First-principles data

[r2SCAN with half a core hole] amorphous phase of In-Ga-Zn-O with 4:2:3 cation stoichiometry, O atom (neighbours Ga at 1.92 Å (which has 4 O), In at 2.03 Å (4 O), In at 2.11 Å (5 O), Zn at 2.38 Å (5 O)), undefected host, quenched structure no. 6, broadening width 1 eV, energies corrected to reproduce the experimental peak in ZnO (remark: such values missed their lab check; a learned potential made the glass): rising-edge energy at 0.25 Mb in the O K-edge absorption spectrum = 531.66 eV, centroid energy of the O K-edge absorption spectrum between 528 and 548 eV = 538.71 eV, energy of the absorption maximum in the single-peaked O K-edge spectrum = 538.1 eV
[r2SCAN with half a core hole] amorphous phase of In-Ga-Zn-O with 1:4:1 cation stoichiometry, O atom (neighbours Ga at 1.95 Å (which has 5 O), Ga at 2.10 Å (5 O), In at 2.14 Å (5 O), In at 2.17 Å (6 O); 2.45 Å from the defect) at an O vacancy (charge 0; the missing O was bonded to 1 In, 2 Ga and 1 Zn; nearest metals Ga at 1.5 Å, Zn at 1.7 Å, Ga at 2.3 Å, In at 2.3 Å and Ga at 3.5 Å), smeared by 1 eV, energy axis anchored to the peak position measured for ZnO (remark: such values missed their lab check; a learned potential made the glass): rising-edge energy at 0.25 Mb in the O K-edge absorption spectrum = 531.92 eV, centroid energy of the O K-edge absorption spectrum between 528 and 548 eV = 539.19 eV, E_peak (O K-edge XAS, peak 1 of 4) = 533.6 eV, O K-edge photoabsorption peak location (no. 2 of 4) = 538.1 eV, oxygen K-edge NEXAFS peak position (3rd peak out of 4) = 541.5 eV, location of the 4th of 4 maxima in the O K-edge absorption cross-section = 545.7 eV
[r2SCAN with a full core hole] amorphous phase of In-Ga-Zn-O with 2:2:1 cation stoichiometry, O atom (neighbours Ga at 1.94 Å (which has 5 O), In at 2.05 Å (4 O), In at 2.17 Å (6 O), In at 2.34 Å (6 O)), undefected host, quenched structure no. 7, broadening width 1 eV, energies corrected to reproduce the experimental peak in ZnO (remark: such values missed their lab check; a learned potential made the glass): rising-edge energy at 0.25 Mb in the O K-edge absorption spectrum = 531.69 eV, centroid energy of the O K-edge absorption spectrum between 528 and 548 eV = 538.41 eV, E_peak (O K-edge XAS, peak 1 of 2) = 533.8 eV, O K-edge photoabsorption peak location (no. 2 of 2) = 538.1 eV
[LAK with a full core hole on r2SCAN geometries] a-GaZnO (Ga:Zn = 1:1), O atom (neighbours Ga at 1.85 Å (which has 4 O), Zn at 2.03 Å (4 O), Zn at 2.04 Å (4 O), Zn at 2.07 Å (5 O)), undefected host, quenched structure no. 8, broadening width 1 eV, energies corrected to reproduce the experimental peak in ZnO (remark: such values missed their lab check; a learned potential made the glass): rising-edge energy at 0.25 Mb in the O K-edge absorption spectrum = 532.51 eV, centroid energy of the O K-edge absorption spectrum between 528 and 548 eV = 538.52 eV, E_peak (O K-edge XAS, peak 1 of 2) = 534.7 eV, O K-edge photoabsorption peak location (no. 2 of 2) = 541.1 eV
[r2SCAN with half a core hole] a-InGaO (In:Ga = 2:1), O atom (neighbours In at 2.02 Å (which has 6 O), In at 2.07 Å (5 O), In at 2.14 Å (6 O)), undefected host, quenched structure no. 2, broadening width 1 eV, energies corrected to reproduce the experimental peak in ZnO (remark: such values missed their lab check; a learned potential made the glass): rising-edge energy at 0.25 Mb in the O K-edge absorption spectrum = 531.39 eV, centroid energy of the O K-edge absorption spectrum between 528 and 548 eV = 538.58 eV, E_peak (O K-edge XAS, peak 1 of 3) = 532.8 eV, O K-edge photoabsorption peak location (no. 2 of 3) = 537.0 eV, oxygen K-edge NEXAFS peak position (3rd peak out of 3) = 540.3 eV
[r2SCAN with half a core hole] amorphous phase of In-Ga-Zn-O with 3:2:1 cation stoichiometry, O atom (neighbours Ga at 1.91 Å (which has 5 O), Zn at 1.97 Å (4 O), Ga at 1.98 Å (4 O), In at 2.23 Å (6 O); 2.34 Å from the defect) at an O vacancy (charge 0; the missing O was bonded to 1 In, 2 Ga and 1 Zn; nearest metals In at 1.6 Å, Ga at 1.6 Å, Ga at 2.7 Å, Zn at 3.1 Å and Ga at 3.2 Å), smeared by 1 eV, energy axis anchored to the peak position measured for ZnO (remark: such values missed their lab check; a learned potential made the glass; the structure isn't a minimum in HSE06): rising-edge energy at 0.25 Mb in the O K-edge absorption spectrum = 532.36 eV, centroid energy of the O K-edge absorption spectrum between 528 and 548 eV = 539.08 eV, E_peak (O K-edge XAS, peak 1 of 2) = 534.9 eV, O K-edge photoabsorption peak location (no. 2 of 2) = 540.6 eV
[r2SCAN with half a core hole] amorphous In-Zn oxide (In:Zn = 1:3), mean spectrum of 56 random O atoms, defect-free, 1 eV broadening, energy scale calibrated to ZnO's measured peak (remark: such values missed their lab check; a learned potential made the glass): rising-edge energy at 0.25 Mb in the O K-edge absorption spectrum = 531.62 eV, centroid energy of the O K-edge absorption spectrum between 528 and 548 eV = 538.66 eV, energy of the absorption maximum in the single-peaked O K-edge spectrum = 534.8 eV
[r2SCAN with half a core hole] amorphous In-Ga-Zn oxide (In:Ga:Zn = 3:1:1), O atom (neighbours Zn at 1.93 Å (which has 4 O), In at 2.08 Å (5 O), In at 2.09 Å (5 O)), defect-free, quenched sample 8, 1 eV broadening, energy scale calibrated to ZnO's measured peak (remark: such values missed their lab check; a learned potential made the glass): rising-edge energy at 0.25 Mb in the O K-edge absorption spectrum = 531.14 eV, centroid energy of the O K-edge absorption spectrum between 528 and 548 eV = 538.63 eV, E_peak (O K-edge XAS, peak 1 of 3) = 534.0 eV, O K-edge photoabsorption peak location (no. 2 of 3) = 540.2 eV, oxygen K-edge NEXAFS peak position (3rd peak out of 3) = 545.6 eV
[r2SCAN with a full core hole] underdense amorphous InGaZnO4 of density 5.53 g/cm³, O atom (neighbours Ga at 1.82 Å (which has 4 O), Ga at 1.89 Å (5 O), Zn at 2.01 Å (5 O)), undefected host, quenched structure no. 6, broadening width 1 eV, energies corrected to reproduce the experimental peak in ZnO (remark: such values missed their lab check; a learned potential made the glass): rising-edge energy at 0.25 Mb in the O K-edge absorption spectrum = 532.40 eV, centroid energy of the O K-edge absorption spectrum between 528 and 548 eV = 538.72 eV, energy of the absorption maximum in the single-peaked O K-edge spectrum = 535.3 eV
[r2SCAN with a full core hole] amorphous In-Zn oxide (In:Zn = 1:2), random O atom, defect-free (remark: such values missed their lab check; a learned potential made the glass): O K-edge XAS onset energy averaged over 56 sites (at a cross section of 0.25 Mb, broadened by 1 eV, aligned to the experimental ZnO peak) = 531.75 eV, lowest site-resolved O K-edge NEXAFS onset (56 sites, threshold of 0.25 Mb, spectra broadened by 1 eV and calibrated to the experimental peak of ZnO) = 531.05 eV, maximum O K-edge absorption onset over 56 sites (cross-section threshold 0.25 Mb, 1 eV broadening, calibrated to the measured ZnO peak) = 532.58 eV, O K-edge onset std. dev. (1σ, 56 sites) = 0.30 eV, average O K-edge XAS onset for the 4 atoms with 2 In and 1 Zn nearest neighbors (σ_abs = 0.25 Mb, 1 eV broadening, calibrated against the measured peak of ZnO) = 531.35 eV, average O K-edge XAS onset for the 17 atoms with 2 In and 2 Zn nearest neighbors (σ_abs = 0.25 Mb, 1 eV broadening, calibrated against the measured peak of ZnO) = 531.67 eV
[LAK with a full core hole on r2SCAN geometries] a-InGaO (In:Ga = 3:1), O atom (neighbours Ga at 1.98 Å (which has 4 O), In at 2.15 Å (5 O), In at 2.22 Å (5 O), In at 2.27 Å (5 O); 2.7 Å from the defect) at an O vacancy (charge 0; the missing O was bonded to 4 In; nearest metals In at 1.5 Å, In at 2.2 Å, In at 2.2 Å, In at 2.5 Å and In at 3.7 Å), smeared by 1 eV, energy axis anchored to the peak position measured for ZnO (remark: such values missed their lab check; a learned potential made the glass): rising-edge energy at 0.25 Mb in the O K-edge absorption spectrum = 531.37 eV, centroid energy of the O K-edge absorption spectrum between 528 and 548 eV = 538.19 eV, E_peak (O K-edge XAS, peak 1 of 2) = 533.3 eV, O K-edge photoabsorption peak location (no. 2 of 2) = 536.3 eV
[r2SCAN with half a core hole] a-GaZnO (Ga:Zn = 1:2), O atom (neighbours Ga at 1.83 Å (which has 4 O), Ga at 1.95 Å (5 O), Zn at 2.14 Å (4 O), Zn at 2.37 Å (5 O); 2.97 Å from the defect) at an O vacancy (charge +2; the missing O was bonded to 2 Ga and 1 Zn; nearest metals Zn at 2.8 Å, Ga at 2.9 Å, Ga at 3.0 Å, Zn at 3.0 Å and Ga at 3.3 Å), smeared by 1 eV, energy axis anchored to the peak position measured for ZnO (remark: such values missed their lab check; a learned potential made the glass; includes a lasting rearrangement of the glass): rising-edge energy at 0.25 Mb in the O K-edge absorption spectrum = 532.37 eV, centroid energy of the O K-edge absorption spectrum between 528 and 548 eV = 538.83 eV, E_peak (O K-edge XAS, peak 1 of 3) = 535.0 eV, O K-edge photoabsorption peak location (no. 2 of 3) = 541.5 eV, oxygen K-edge NEXAFS peak position (3rd peak out of 3) = 543.8 eV